| compound | symmetry | case | functional | remark | DOS near E_F (about ±0.4 eV) [states/eV per atom] |
|---|---|---|---|---|---|
| Fe3O4 | Amm2 | Ca substituting for Fe (site 1 of 2), 1 in 18 | DFT-r2SCAN | doubtful: the cells may differ in a second way, such as a distortion that only some of them made, so their differences needn't come from the stated change | 0.261 |
| NbMoCr2C2 | P4mm, #99 | - | HISS | - | 0.443 |
| body-centered tetragonal indium metal | - | - | r²SCAN+D3(BJ) | - | 0.426 |
| Ni5As2 | C2/c | neutral Ni vacancy (11-fold site), 28-atom cell | DFT-HSE06 | - | 0.386 |
| HfTi2NbN4 | P4mm | Sn substituting for Ti (site 1 of 2), 1 in 8 | DFT-r2SCAN | - | 0.388 |
| NbMoSn4 | I4/mcm, #140 | aluminum-on-tin substitution, dopant: Al, 6.25% | DFT-r2SCAN | - | 0.573 |
| Au3Ag7Zn | P3, #143 | neutral silver vacancy (next to 7 Ag, 2 Au and 2 Zn), 33-atom simulation cell | DFT-PBEsol | - | 0.259 |
| Pd4CuIn | C2/m, #12 | - | DFT-HSE06 | - | 0.283 |
| ScCoIn5 | P4/mmm, #123 | nickel-on-cobalt substitution, 1 of 4 replaced | DFT-r2SCAN | - | 0.393 |
| Rb2PdPtO4 | Pm, #6 | - | DFT-PBEsol | doubtful: it relaxed to a cell whose proportions differ from the given one's by over 8% | 0.719 |
| Cu7GaAl4 | P-1 | neutral Al vacancy (next to 3 Al, 8 Cu and 1 Ga), 24-atom cell | DFT-r2SCAN | doubtful | 0.234 |
| Si2CSn | P2/m | - | DFT-PBEsol | - | 0.098 |
| Zr3InC | Cmcm, #63 | - | DFT-r2SCAN | - | 0.598 |
| Zr3Co2PtAl3 | P-62m, #189 | - | DFT-HSE06 | doubtful: it relaxed to a cell whose proportions differ from the given one's by over 8% | 0.264 |
| Pt5Sn | Cmmm | neutral Pt vacancy (site 1 of 3), 36-atom cell | HSE03 | - | 0.601 |
| Pt3B | P2221, #17 | neutral hydrogen interstitial defect, 32-atom simulation cell | DFT-PBEsol | - | 0.436 |
| Ca3Mg2Au3 | P63/mcm, #193 | neutral magnesium-on-calcium antisite defect, 32-atom simulation cell | DFT-r2SCAN | - | 0.499 |
| Cu3AsSe4 | I-42m | V substituting for Cu (site 2 of 2), 16.7% V | BEEF-vdW | - | 0.354 |
| B2 VRu | Pm-3m | Cu substituting for V, 25% Cu | DFT-HSE06 | - | 0.619 |
| Ta2Ir2Au | P4/mbm, #127 | - | DFT-HSE06 | - | 0.446 |
| Ga5AlN3As3 | P31m, #157 | - | DFT-HSE06 | - | 0.079 |
| Ba4PtPd2 | I-42d, #122 | aluminum-on-platinum substitution, 1 of 4 replaced | DFT-PBEsol | - | 0.540 |
| HfPtAl | P-62m, #189 | palladium-on-platinum substitution (next to 3 Al and 6 Hf), 1 of 9 replaced | DFT (LDA) | - | 0.368 |
| ZrNiCu4 | F-43m, #216 | - | r²SCAN+rVV10 | - | 0.473 |